a calcium monosilicide contact on SiGe(110) was studied in r²SCAN with HSE06 band edges, where its Schottky barrier to the conduction band equals 0.766 eV and its Schottky barrier to the valence band equals 0.268 eV.
Within r²SCAN+rVV10 with HSE06 band edges, P4_2/nmc zirconia(100) contacted by R-3 Mo3Te4(01-12), fit 2 (remark: this method failed a lab check: a barrier's change between two metals on one substrate) is found to have a Schottky barrier to the conduction band of 2.52 eV and a Schottky barrier to the valence band of 3.17 eV.